First-principles data

According to GGA-PBEsol, the (010) surface of Ca2PtAu in Amm2 (7.8 Å film) has a density of states within about 0.2 eV of the Fermi level of 0.426 states/eV per atom. At the HSE06 level, Cr2W in P63/mmc (remark: doubtful: it includes the strain energy of another functional's geometry) shows an energy of formation of 0.9 eV/atom. According to TM, a neutral Pt vacancy in Ir3Pt in P4/mmm (48-atom cell) has a density of states within about 0.4 eV of the Fermi level of 1.068 states/eV per atom. At the N12 level, a sheet of SnGeSe4 in C2/c (2 layers) shows an ionization energy of 5.5 eV.